aqueous-phase scission of the Si-C linkage by OH⁻ in the Si(CH3)2(OH)-CH3 cluster representing an organosilicate low-κ dielectric, 1 M etchant, +3 explicit H2O, direct reaction, no adduct formed; ωB97M-V/SMD//B3LYP-D4 (remark: this method missed its lab check; B3LYP-D4 and ωB97M-V disagree, so the saddle may be misplaced); Gibbs free energy of activation ΔG‡ at 25 °C for the greatest climb from the reactants or any previously reached minimum 145.1 kJ mol⁻¹; log10 of the pseudo-first-order Eyring rate constant per bond in s⁻¹ at 25 °C and 1 mol/L etchant -12.6; base-10 logarithm of the second-order rate constant per bond in L/(mol·s) from the Eyring equation at 25 °C and infinite dilution -12.6
low quartz (O2Si), B_Si-V_O, μ_tot(q = 0) = 1 μB, μ_tot(q = -1) = 0 μB; HSE06 (remark: the pair isn't bound at some charges; such values missed their lab check); relaxation energy in charge state 0, from the equilibrium geometry of charge state -1 2.95 eV; relaxation energy in charge state -1, from the equilibrium geometry of charge state 0 1.82 eV
gaseous trifluoroacetic acid (CF3COOH), O atom (bonded to C), isolated molecule; r²SCAN on r²SCAN+rVV10 geometries; ground-state Bader charge of O -1.14 e; final-state Bader charge of O, including the core-hole charge -0.62 e
gaseous RuFCl3, name: trichlorofluororuthenium; ωB97X-D3(BJ) (remark: a ground state's spin is unsure); ZPVE 0.163 eV; smallest harmonic wavenumber 99 cm^-1; highest harmonic frequency ω_max 703 cm^-1
TS for the gas-phase reaction of WF6 with SiH3OH to give W(OSiH3)F5 and HF, singlet path; second reactant: a molecular model of a lone silanol, in its smallest model; surface modeled: silica; ωB97X-D3(BJ); magnitude of the imaginary wavenumber 379 cm^-1; Hirshfeld charge of the first reactant fragment -0.05 e
SiCl2I2 adsorption on Ni-terminated δ-Ni2Si(100), axes ordered b < a < c; RPBE//rev-vdW-DF2 (remark: the same calculation in rev-vdW-DF2 missed its lab check on binding energies; some starts fell apart, so it may be short-lived); adsorption Gibbs free energy ΔG_ads(T, p) at T = 200 °C and p = 10 Pa, harmonic approximation 0.85 eV; adsorption Gibbs free energy ΔG_ads(T, p) at T = 300 °C and p = 10 Pa, harmonic approximation 1.12 eV; adsorption Gibbs free energy ΔG_ads(T, p) at T = 400 °C and p = 10 Pa, harmonic approximation 1.39 eV
glassy InGaZnO4, Ga atom (bonded to 4 O at 1.80 to 1.86 Å), melt-quench model no. 1, without defects; LAK on r²SCAN geometries (remark: such values missed their lab check; a learned potential made the glass); gallium-71 quadrupolar coupling C_Q 12.2 MHz
SiH3SiH2SiH2* → SiH3SiH2* + SiH2* step on Si-terminated RhSi(011), MnP prototype, with b < a < c; optB88-vdW//rev-vdW-DF2 (remark: not checked against measurements; an adsorbate has partly split); ΔE_r (each adsorbed species calculated separately) -0.70 eV